DFT results

With PET-MAD-S 1.6 (machine-learned potential), we obtain for the yttrium palladium telluride Y5PdTe4 (I4/m) an elastic tensor component C44 of 17.12 GPa, a Poisson's ratio νH in the Hill approximation of 0.270, a polycrystalline longitudinal elastic wave velocity vl of 3.624 km/s, a vt (polycrystal) of 2.034 km/s and a θD^el of 218.8 K. With SevenNet-l3i5 (machine-learned potential), we obtain for Sc4CS3 (I4/mmm) an elastic tensor component C44 of 50.58 GPa, a Poisson's ratio νH in the Hill approximation of 0.245, a polycrystalline longitudinal elastic wave velocity vl of 7.212 km/s, a vt (polycrystal) of 4.189 km/s and a θD^el of 541.7 K. Calculations on the Y-Sc-Al compound Y5ScAl4 (P4/mmm) with PET-MAD-S 1.6 (machine-learned potential) yield an elastic tensor component C44 of 58.47 GPa, a Poisson's ratio νH in the Hill approximation of 0.226, a polycrystalline longitudinal elastic wave velocity vl of 5.135 km/s, a vt (polycrystal) of 3.053 km/s and a θD^el of 345.6 K. With PET-MAD-S 1.6+D3(BJ) (machine-learned potential), we obtain for the Cs-K-Au compound Cs4KAu5 (P4/mmm) an elastic tensor component C44 of 11.35 GPa, a Poisson's ratio νH in the Hill approximation of 0.246, a polycrystalline longitudinal elastic wave velocity vl of 1.854 km/s, a vt (polycrystal) of 1.076 km/s and a θD^el of 108.7 K. With MACE-MPA-0 (machine-learned potential), we obtain for the Ti-Ir-In compound TiIr2In (P4/mmm) an elastic tensor component C44 of 43.27 GPa, a Poisson's ratio νH in the Hill approximation of 0.367, a polycrystalline longitudinal elastic wave velocity vl of 4.317 km/s, a vt (polycrystal) of 1.981 km/s and a θD^el of 262.0 K. With PET-OMat-S (machine-learned potential), we obtain for the Ta-Ir compound TaIr2 (I41/amd) an elastic tensor component C44 of 127.1 GPa, a Poisson's ratio νH in the Hill approximation of 0.298, a polycrystalline longitudinal elastic wave velocity vl of 4.832 km/s, a vt (polycrystal) of 2.591 km/s and a θD^el of 345.4 K. Calculations on TiRu3RhAl3 (P4mm) with PBEsol yield an elastic tensor component C44 of 109.0 GPa, a Poisson's ratio νH in the Hill approximation of 0.280, a polycrystalline longitudinal elastic wave velocity vl of 6.706 km/s, a vt (polycrystal) of 3.705 km/s and a θD^el of 516.7 K. Calculations on the titanium tungsten oxide Ti6WO12 (R-3) with MACE-MPA-0 (machine-learned potential) yield an elastic tensor component C44 of 67.49 GPa, a Poisson's ratio νH in the Hill approximation of 0.369, a polycrystalline longitudinal elastic wave velocity vl of 6.806 km/s, a vt (polycrystal) of 3.101 km/s and a θD^el of 472.0 K. With PET-OMAD-S (machine-learned potential), we obtain for WC-type ZrSe an elastic tensor component C44 of 117.1 GPa, a Poisson's ratio νH in the Hill approximation of 0.234, a polycrystalline longitudinal elastic wave velocity vl of 5.548 km/s, a vt (polycrystal) of 3.270 km/s and a θD^el of 401.3 K. With PET-OMat-S (machine-learned potential), we obtain for the lanthanum gold zinc germanide LaAuZn2Ge (I4mm) an elastic tensor component C44 of 43.28 GPa, a Poisson's ratio νH in the Hill approximation of 0.316, a polycrystalline longitudinal elastic wave velocity vl of 3.779 km/s, a vt (polycrystal) of 1.959 km/s and a θD^el of 238.2 K. Calculations on CaScCu2Ga2 (P-3m1) with PET-OMAD-S (machine-learned potential) yield an elastic tensor component C44 of 28.05 GPa, a Poisson's ratio νH in the Hill approximation of 0.251, a polycrystalline longitudinal elastic wave velocity vl of 4.768 km/s, a vt (polycrystal) of 2.748 km/s and a θD^el of 346.2 K. With PET-OMat-S+D3(BJ) (machine-learned potential), we obtain for the potassium magnesium tin telluride K2MgSnTe4 (I-42m) an elastic tensor component C44 of 10.36 GPa, a Poisson's ratio νH in the Hill approximation of 0.250, a polycrystalline longitudinal elastic wave velocity vl of 2.843 km/s, a vt (polycrystal) of 1.641 km/s and a θD^el of 169.4 K. With PET-MAD-S 1.6 (machine-learned potential), we obtain for the Zr-Sn compound Zr2Sn (I4/mmm) an elastic tensor component C44 of 65.33 GPa and a Poisson's ratio νH in the Hill approximation of 0.391. With MACE-MPA-0 (machine-learned potential), we obtain for the Sr-Rh-Zn compound SrRh2Zn2 (I4/mmm) an elastic tensor component C44 of 36.54 GPa, a Poisson's ratio νH in the Hill approximation of 0.337, a polycrystalline longitudinal elastic wave velocity vl of 3.894 km/s, a vt (polycrystal) of 1.929 km/s and a θD^el of 238.1 K. Calculations on the Rh-Co compound Rh2Co3 (P-6m2) with PET-OMat-S (machine-learned potential) yield an elastic tensor component C44 of 82.36 GPa and a Poisson's ratio νH in the Hill approximation of 0.284. With PET-OMat-S (machine-learned potential), we obtain for Mo2ZrSiC4 (P3m1) an elastic tensor component C44 of 66.20 GPa, a Poisson's ratio νH in the Hill approximation of 0.330, a polycrystalline longitudinal elastic wave velocity vl of 7.004 km/s, a vt (polycrystal) of 3.530 km/s and a θD^el of 501.0 K. Calculations on the Sc-Cu-Ga compound Sc2CuGa3 (P3m1) with PET-OMAD-S (machine-learned potential) yield an elastic tensor component C44 of 71.49 GPa, a Poisson's ratio νH in the Hill approximation of 0.212, a polycrystalline longitudinal elastic wave velocity vl of 5.355 km/s, a vt (polycrystal) of 3.236 km/s and a θD^el of 416.4 K. With PET-MAD-S 1.6 (machine-learned potential), we obtain for the zirconium iridium arsenide ZrIrAs (P-62m) an elastic tensor component C44 of 64.67 GPa, a Poisson's ratio νH in the Hill approximation of 0.338, a polycrystalline longitudinal elastic wave velocity vl of 4.589 km/s, a vt (polycrystal) of 2.272 km/s and a θD^el of 297.6 K. Calculations on the Hf-Ru-Ni compound Hf3Ru2Ni (P4/mmm) with SevenNet-0 (machine-learned potential) yield an elastic tensor component C44 of 24.68 GPa, a Poisson's ratio νH in the Hill approximation of 0.449, a polycrystalline longitudinal elastic wave velocity vl of 3.862 km/s, a vt (polycrystal) of 1.178 km/s and a θD^el of 156.0 K. Calculations on the Pt-Ni-Cu compound Pt5NiCu4 (P4/mmm) with EAM (force field) yield an elastic tensor component C44 of 83.03 GPa, a Poisson's ratio νH in the Hill approximation of 0.376, a polycrystalline longitudinal elastic wave velocity vl of 4.007 km/s, a vt (polycrystal) of 1.784 km/s and a θD^el of 256.6 K. With PET-MAD-S 1.6 (machine-learned potential), we obtain for SrRh2Zn (R-3m) an elastic tensor component C44 of 13.50 GPa and a Poisson's ratio νH in the Hill approximation of 0.294. Calculations on LaRhCuZn (R3m) with MACE-MPA-0 (machine-learned potential) yield an elastic tensor component C44 of 17.87 GPa, a Poisson's ratio νH in the Hill approximation of 0.347, a polycrystalline longitudinal elastic wave velocity vl of 3.542 km/s, a vt (polycrystal) of 1.712 km/s and a θD^el of 211.3 K. With MEAM (force field), we obtain for the Mn-Fe-Ni compound MnFe2Ni (P3m1) an elastic tensor component C44 of 43.71 GPa, a Poisson's ratio νH in the Hill approximation of 0.355, a polycrystalline longitudinal elastic wave velocity vl of 5.470 km/s, a vt (polycrystal) of 2.591 km/s and a θD^el of 381.9 K. With r2SCAN, we obtain for MnGa3 (P42/mnm) an elastic tensor component C44 of 88.18 GPa, a maximum local spin moment of 1.185 μB, a Poisson's ratio νH in the Hill approximation of 0.235, a polycrystalline longitudinal elastic wave velocity vl of 5.430 km/s, a vt (polycrystal) of 3.196 km/s and a θD^el of 417.0 K.